Computed values

## O vacancy with 2 added Cl atoms near the amorphous Al₂O₃/amorphous InGaZnO₄ interface, 0.6 Å deep in a-Al₂O₃, measured from interface 1
DFT (r2SCAN) results
remark: one site in one model; one charge is only metastable; the glass itself may hold the carrier; the same calculation in HSE06 missed its lab check
Fermi level above the amorphous InGaZnO₄ VBM at which charge states +2 and +1 have equal formation energy: 0.20 eV
Fermi level above the amorphous InGaZnO₄ VBM at which charge states +2 and 0 have equal formation energy: 0.01 eV
Fermi level above the amorphous InGaZnO₄ VBM at which charge states +1 and 0 have equal formation energy: -0.19 eV

## interstitial H near the interface of amorphous SiO2 on amorphous InGaZnO4 (model 2), 0.1 Å into the amorphous InGaZnO4 from interface 1, bonded to 1 O at charge +1, bonded to 1 In + 1 Zn at charge -1
hybrid DFT (HSE06) results
remark: one site in one model; one charge is only metastable; the glass itself may hold the carrier; this method missed its lab check
Fermi level above the amorphous InGaZnO₄ VBM at which charge states +1 and -1 have equal formation energy: 3.26 eV
trap depth below the conduction band of amorphous InGaZnO₄, +1/-1 transition: -0.64 eV
Fermi level above the amorphous SiO₂ VBM at which charge states +1 and -1 have equal formation energy: 4.73 eV
trap depth below the conduction band of amorphous SiO₂, +1/-1 transition: 2.74 eV